{"compound": "TiSnSSe3", "system": "neutral antisite Sn on the Se sublattice (site 4 of 6) in a sheet, supercell of 36 atoms", "method": "GGA-PBEsol", "density of states within about 0.4 eV of the Fermi level [states/eV per atom]": 0.331}
{"compound": "HfFe5", "space_group": "F-43m", "method": "GGA-PBEsol", "density of states within about 0.4 eV of the Fermi level [states/eV per atom]": 0.936, "spin polarisation near the Fermi level [%]": -24.62, "shear modulus (Hill average) [GPa]": 92.71, "Young's modulus (Hill average) [GPa]": 239.1, "elastic constant C11 [GPa]": 294.5, "elastic constant C12 [GPa]": 136.4}
{"compound": "HfRuCo4", "space_group": "F-43m", "method": "r²SCAN", "density of states within about 0.4 eV of the Fermi level [states/eV per atom]": 0.983, "spin polarisation near the Fermi level [%]": -55.48, "largest spin moment on one atom [μB]": 1.760}
{"compound": "Hf2Co5B4", "space_group": "Fmmm", "system": "Au substituting for Co (site 1 of 3), 1 in 15", "method": "r²SCAN", "density of states within about 0.4 eV of the Fermi level [states/eV per atom]": 0.491}
{"compound": "YNb2Pd9", "space_group": "P4/mmm", "system": "neutral Nb-on-Pd antisite (site 3 of 4), 24-atom cell", "method": "GGA-PBEsol", "density of states within about 0.4 eV of the Fermi level [states/eV per atom]": 0.509}
{"compound": "ZrTiVN3", "space_group": "P3m1", "method": "OFR2", "density of states within about 0.4 eV of the Fermi level [states/eV per atom]": 0.561}
{"compound": "Pu2ZnGa3", "space_group": "R-3m", "method": "r²SCAN", "density of states within about 0.4 eV of the Fermi level [states/eV per atom]": 1.082, "spin polarisation near the Fermi level [%]": 64.63, "largest spin moment on one atom [μB]": 5.112, "energy of mixing from PuZn2 and PuGa2 in the Fd-3m structure [meV/atom]": -22.29}
{"compound": "LaScGa2", "space_group": "P4/mmm", "system": "Li substituting for Ga, 25% Li", "method": "GGA-PBEsol", "density of states within about 0.4 eV of the Fermi level [states/eV per atom]": 0.683}
{"compound": "NbW3Se8", "space_group": "Imm2", "system": "Fe at the W position (site 1 of 2), 1 in every 6 substituted", "method": "GFN1-xTB (tight binding)", "remark": "doubtful: it relaxed to a cell whose proportions differ from the given one's by over 8%", "density of states within about 0.4 eV of the Fermi level [states/eV per atom]": 0.253}
{"compound": "Ba2CaLa3Ge3Sn3", "space_group": "C2", "method": "AM05", "density of states within about 0.4 eV of the Fermi level [states/eV per atom]": 0.697}
{"compound": "CoAgSb2", "space_group": "P-3m1", "method": "HSE", "remark": "doubtful: the run may have ended in a false, metastable or unconverged electronic or spin state", "density of states within about 0.4 eV of the Fermi level [states/eV per atom]": 0.365}
{"compound": "Ca3AuAl3Ge2", "space_group": "P31m", "method": "r²SCAN", "density of states within about 0.4 eV of the Fermi level [states/eV per atom]": 0.175}